Calculated properties

| crystal | space group | case | method | remark | result |
|---|---|---|---|---|---|
| Al(N(CH3)2)3 adsorbed on Al-terminated RuAl(100) precovered with 1.9 (EtCp) per nm² | - | 1.61 nm² surface supercell | rev-vdW-DF2 | the layer rearranges into a higher form than its reference, and a lower one may exist; the layer has a lower arrangement that the search missed; the search may have missed a lower arrangement of the layer | closest Al(ads)–Ru(surf) contact 2.68 Å; shortest adsorbate-surface Al-Al bond length 2.71 Å; closest N(ads)–Al(surf) contact 2.00 Å; longest Al-N bond length in the adsorbate 2.00 Å; longest C-N bond length in the adsorbate 1.47 Å |
| gaseous TiF2(OH) | - | name: difluoro(hydroxo)titanium | G0W0@ωB97X-D3(BJ)//ωB97X-D3(BJ) | not checked against measurements | binding energy of occupied level 7, counted from the highest, with levels of like energy grouped 31.0 eV; binding energy of occupied level 8, counted from the highest, with levels of like energy grouped 35.5 eV |
| W | Im3̄m, cubic | ordered alloy with Al substituting for 1 of 16 W atoms, W₁₅Al (Pm-3m), neutral cell, [100] uniaxial tension with lateral and shear stresses relaxed | RPBE | not checked against measurements; earlier instabilities weren't tested | theoretical tensile strength, taken at the first true-stress peak 23.5 GPa; engineering tensile strain at peak stress 13.9 %; ideal tensile strength change (σ_alloy − σ_host)/σ_host -14.4 % |
| F-terminated monoclinic HfO₂(001) (7.6 bridging F/nm²) | - | surface F atom (bonded to 2 Hf, and to Hf of the adsorbate; level with the adsorbate-free surface's top heavy atom) beside intact adsorbed HfCp(NMe2)3, areal coverage of 0.95 per square nanometer | PBEsol ΔSCF on r2SCAN+rVV10 geometries | its lab check passed, but had no case like this; one of several forms of this termination; the surface is metastable, as it has a lower form | F 1s binding energy (referenced to the vacuum level of the adsorbate-free surface, calibrated to one measured line) 691.29 eV |
| a 6-atom Mn cluster on Si(111), with one CH3 on each top Si atom | - | - | r2SCAN+rVV10 | this method missed its lab check; reactions weren't searched for, so a lower one may exist | energy of a surface-bond-breaking form relative to the ground-state intact form -4.34 eV |
| Ca and Ti co-doped wurtzite AlN (8.33% and 8.33% of cation sites, respectively) | - | (0001) thin film, in-plane biaxial strain -1%, one Al₄₀Ca₄Ti₄N₄₈ quasirandom supercell, homogeneous ferroelectric switching along the path through the planar h-BN-like configuration | DFT (r2SCAN) | not checked against measurements | switching barrier E_b 447.6 meV per formula unit; energy of the switched state relative to the initial state, with the dopant sites unchanged 14.9 meV per formula unit; ferroelectric polarization P_s along c, half of the total reversal 2P_s 131.6 μC cm⁻² |
| homogeneous gas reaction in which TaBr₅ and GeH₄ swap ligands to yield TaHBr₄ and GeH₃Br | - | - | ωB97X-D3(BJ) | - | length of the newly formed Ta–H bond in the first product 1.72 Å; Mayer bond order (MBO) of the newly formed Ta–H bond in the first product 0.95; partial atomic charge (Hirshfeld) on Ta in product 1 0.47 e; d(Ge–Br) of the new bond in the second product 2.30 Å; Mayer bond order of the new Ge-Br bond in the second product 1.01; Hirshfeld partial charge q(Ge) in the second product 0.30 e |
| zinc-blende Si₀.₅Ge₀.₅ | - | oxygen interstitial complexed with a gallium atom occupying a silicon lattice site, ordered alloy, charge state -1, Cs symmetry | DFT (r2SCAN) | - | length of the O–Si bond at the defect center in a supercell of 64 lattice sites with single-k-point sampling 1.608 Å; total magnetic moment (spin contribution) 0 Bohr magnetons |
| HfO₂:Al,W (6.25 and 3.12 cat%, respectively) in the monoclinic P21/c phase | - | no applied stress, one SQS realization with cell contents Hf₂₉Al₂WO₆₄ | DFT (PBEsol) | not checked against measurements | average ion-clamped dielectric constant ε_∞ 4.97 |
| added Zn atom in a-La₂Si₂O₇ | - | in charge state +2, E_F = (E_VBM + E_CBM)/2, averaged over the most favourable site per cell | DFT (r2SCAN) | not checked against measurements; a learned potential made the glass | dissolution energy relative to bulk Zn -0.66 eV; E_sol vs. isolated Zn atom -2.14 eV |
| OH-terminated amorphous SiO₂ (4.1 OH nm⁻²) | - | Nb atom (in F3Nb; bonded to 3 F, and to 3 O of the surface) of the adsorbed product of the step O-H* + O-NbF4* → (O)2NbF3* + HF (earlier: NbF5 monomer binds at O-H and loses F as HF), areal coverage of 0.69 per square nanometer | HSE06 ΔSCF on r2SCAN+rVV10 geometries | not checked against measurements; one small patch, and a learned potential made the glass; the surface is metastable, as it has a lower form; the product may have lower forms; less sure, as electrons probably drifted into a level that the hole pulls down; less sure for a transition metal in a compound | Nb 3d5/2 chemical shift referenced to the niobium atom bonded to 5 F in the free NbF₅ molecule -2.31 eV |
| m-O₂Zr | - | beryllium atom occupying a zirconium lattice site, net magnetization 0 μB (q = 0), 1 μB (q = -1), metastable geometry for q = 0 | DFT (r2SCAN) | it has rearranged away from the named sites; the same atoms are lower as another defect; one charge is never the lowest (negative U); this method missed its lab check | E(0/1-) - E_VBM 0.34 eV; E_CBM - E(0/1-) 3.82 eV |
| O₂Ru | P4₂/mnm, tetragonal | migration of the helium interstitial, at the highest-energy saddle point for 3D diffusion, He coordinated by 4 O and 3 Ru | DFT (r2SCAN) | run without spin, though r2SCAN would give the crystal moments | shortest helium-oxygen distance 1.81 Å; shortest helium-ruthenium distance 1.99 Å; d(He–nearest ideal O site) 1.68 Å; jump length of He 3.17 Å |
| amorphous Ga₂O₃ | - | H atom (of a hydroxyl; nearest O at 0.976 and 2.21 Å; its O has Ga at 1.88 Å (which has 4 O), Ga at 1.92 Å (4 O)) at an O vacancy holding two H (charge +2; as one H on metal and a hydroxyl; the missing O was bonded to 3 Ga; nearest metals Ga at 1.8 Å, Ga at 1.9 Å, Ga at 2.3 Å, Ga at 3.0 Å and Ga at 3.7 Å) | HSE06 on r2SCAN geometries | such values missed their lab check, which had only other elements; a learned potential made the glass | C_Q(²H) 0.263 MHz; quadrupole asymmetry parameter η 0.09 |
| bilayer of a-HfO₂ on top of a-InGa₃Zn₂O₈ | - | O atom (bonded to 1 H at 1.00 Å and 3 Hf at 2.17 to 2.31 Å; bonded to the added H; 3.3 Å into the amorphous HfO2 from the interface) at an O vacancy with added 2 H (charge +4; 1.0 Å into the amorphous HfO2 from the interface) in a stack | hybrid DFT (HSE06) | one small model of the interface; includes a wider rearrangement of the stack; the passivant doesn't stay bonded at the defect | ground-state IAO charge of O -0.74 e |
| Rh in place of one Si atom in the top plane of the Si-terminated ZrSi2(021) surface | - | axes c < a < b | RPBE on rescaled rev-vdW-DF2 geometries | the same calculation in rev-vdW-DF2 missed its lab check on pure metals | E_sub (Rh replacing Si, solid Rh and Si as references) 0.34 eV; segregation energy E_seg with respect to the same type of site at a depth of 5.6 Å (negative if this site is favoured) -0.55 eV |
| GaN (101̄0) (clean surface, in-plane strain +1.5%) | - | reaction NH3(g) → NH2* + H* (dissociative adsorption; NH2 goes to the Ga atom and H to the N atom) at two bonded surface atoms (bare Ga and bare N), surface cell area 1.35 nm² | r2SCAN+rVV10 | not checked against measurements | adsorption energy before reaction (negative if bound) -1.62 eV; energy of reaction, from isolated reactants to product -1.96 eV |
| NV | P6̄m2, hexagonal | titanium interstitial | PBEsol on r2SCAN geometries | not checked against measurements; it pushes an atom of V off its site | dissolution energy of Ti, referenced to bulk Ti 9.00 eV |
| TiN(100) with each replaced N exchanged for 2 O, 1.4 per nm², starting from the bare surface | - | recoil ejection of TiO from the surface, outward normal recoil on the TiO moiety as a whole, bridging ligands shared with neighbours included, surface coordination 4 Ti-N/4 O-Ti, Ti 2.24 Å down from the highest atom, 0.71 nm² surface cell, 0 K | r2SCAN molecular dynamics | not checked against measurements | estimated final outward KE of escaped TiO following a recoil of 12.45 eV 0.07 eV |
| reaction AlH3(N(CH3)3)* → AlH2(N(CH3)3)* + H* on Al/Sc-terminated Al3Sc(111) precovered with 2.5 Me-amd per nm² | - | 2.03 nm² cell, Me-amd: N,N'-dimethylacetamidinate | harmonic transition-state theory on r2SCAN+rVV10//rev-vdW-DF2 | the same calculation in rev-vdW-DF2 missed its lab check on clean surfaces' barriers; the layer rearranges into a higher form than its reference, and a lower one may exist; it may split as it lands; may be too fast, as any rise to the separated fragments isn't counted | lg(k_fwd/s⁻¹) at 200 °C 12.6; lg(k_fwd/s⁻¹) at 300 °C 12.6; lg(k_fwd/s⁻¹) at 400 °C 12.7 |
| gaseous GeMe3(OSiH3) | - | name: trimethyl(siloxy)germane | binary-encounter-Bethe (BEB) theory on G0W0 levels//ωB97X-D3(BJ) | not checked against measurements | electron-impact total ionization cross section (TICS) at 100 eV 18.1 Å²; electron-impact total ionization cross section (TICS) at 200 eV 14.1 Å²; electron-impact total ionization cross section (TICS) at 500 eV 8.15 Å²; electron-impact total ionization cross section (TICS) at 1000 eV 4.90 Å² |
| added Ti atom in a-Al₃O₃N | - | q = +1, average of the lowest-energy sites of the cells | DFT (r2SCAN) | this method missed its lab check; a learned potential made the glass; charge or spin leaves the guest in some cells | NN distance around Ti 2.08 Å |
| clean Ta-terminated θ-TaN(0001) | - | ordered monolayer of the amine C4H11N (R-NH2 → RNH2*, R = butyl), packing density 4.48 molecules/nm², 1 per supercell | r2SCAN+rVV10 on rev-vdW-DF2 geometries | not checked against measurements | WF of the uncoated surface 5.25 eV |
| Al(CH₃CH(CH₂)CH₃)(Cp)_ads → Al(Cp)_ads + CH₃CH(CH₂)CH₃_ads on IrAl(110) (Al/Ir termination, Cp = cyclopentadienyl) | - | - | harmonic transition-state theory on r2SCAN+rVV10//rev-vdW-DF2 | the same calculation in rev-vdW-DF2 missed its lab check on barriers; an adsorbate's ring lies on the surface, and has nearly left its metal; the barrier may be far too high, as the top wasn't joined to the reactant; no saddle, as the path falls straight to the products | lg(k_fwd/s⁻¹) at 200 °C -1.1; lg(k_fwd/s⁻¹) at 300 °C 1.5; lg(k_fwd/s⁻¹) at 400 °C 3.4 |